formula; symmetry; system; functional; result
O′3-type Co2Na3SbO6; -; at 300 kelvin; r2SCAN+U; "lattice contribution to the thermal conductivity parallel to a 8.8 W/(m·K); κ_lat (b axis) 7.9 W/(m·K); κ_lat (c axis) 5.7 W/(m·K)"
V2BiYO8; I-4m2, tetragonal; at 600 kelvin; r²SCAN; "lattice contribution to the thermal conductivity parallel to a 1.7 W/(m·K); κ_lat (b axis) 1.7 W/(m·K); κ_lat (c axis) 2.4 W/(m·K)"
IrRhMg2O6; R3, rhombohedral; at 600 kelvin; r²SCAN; "lattice component of thermal conductivity (κ_l) 5.1 W/(m·K); lattice contribution to thermal conductivity in the isotopically pure limit 5.1 W/(m·K); κ_lat (grain size 100 nm) 3.7 W/(m·K); lattice component of thermal diffusivity 1.4 mm²/s; ρc_v 3.69 MJ/(m³ K); heat-capacity-weighted anharmonic linewidth-to-frequency ratio in percent 3.1"
K2SnAs2S6; P-3; at 600 K; r2SCAN+rVV10; "lattice component of thermal conductivity (κ_l) 0.88 W/(m·K); lattice contribution to thermal conductivity in the isotopically pure limit 0.88 W/(m·K); κ_lat (grain size 100 nm) 0.79 W/(m·K); lattice component of thermal diffusivity 0.54 mm²/s; ρc_v 1.61 MJ/(m³ K); heat-capacity-weighted anharmonic linewidth-to-frequency ratio in percent 7.5"
MnGdGe2O7; Cmme, orthorhombic; at 300 kelvin; r2SCAN+U; "lattice component of thermal conductivity (κ_l) 7.1 W/(m·K); lattice contribution to thermal conductivity in the isotopically pure limit 7.2 W/(m·K); κ_lat (grain size 100 nm) 4.5 W/(m·K); lattice component of thermal diffusivity 2.7 mm²/s; ρc_v 2.65 MJ/(m³ K); heat-capacity-weighted anharmonic linewidth-to-frequency ratio in percent 1.3"
double perovskite LuBa2SbO6; -; at 600 kelvin; r²SCAN; "lattice component of thermal conductivity (κ_l) 2.7 W/(m·K); lattice contribution to thermal conductivity in the isotopically pure limit 2.7 W/(m·K); κ_lat (grain size 100 nm) 2.3 W/(m·K); lattice component of thermal diffusivity 1.0 mm²/s; ρc_v 2.67 MJ/(m³ K); heat-capacity-weighted anharmonic linewidth-to-frequency ratio in percent 4.6"
calcite-type vanadium borate; R-3c, rhombohedral; at 300 kelvin; r2SCAN+U; "lattice contribution to the thermal conductivity parallel to a 33 W/(m·K); κ_lat (b axis) 33 W/(m·K); κ_lat (c axis) 31 W/(m·K)"
BaV2P4O14; P-1, triclinic; at 600 kelvin; r2SCAN+U; "lattice contribution to the thermal conductivity parallel to a 1.9 W/(m·K); κ_lat (b axis) 1.8 W/(m·K); κ_lat (c axis) 2.0 W/(m·K)"